First-principles data

With r2SCAN, we obtain for an O atom (bonded to 1 In, 1 Ga and 2 Zn; 3.35 Å from the defect) at interstitial H (charge -1; as a hydroxyl; nearest metals Ga at 2.4 Å, Ga at 2.5 Å, Zn at 2.5 Å, Ga at 2.6 Å and In at 2.7 Å) in amorphous InGaZnO<sub>4</sub> generated with a cooling rate of 3 K/ps (remark: not checked against measurements; a learned potential made the glass; metals trap two of the electrons, and in HSE06 such forms are almost never as stable as charge +1; includes a lasting rearrangement of the glass; without the cell's charged background, about 0.2 eV higher per unit of positive charge; with the core hole its sign may differ) an O 1s binding energy shift in the initial-state approximation, relative to the O mean in the pristine film of 0.36 eV and an initial-state O 1s core-level binding energy shift relative to the same atom in the defect-free structure of 0.12 eV.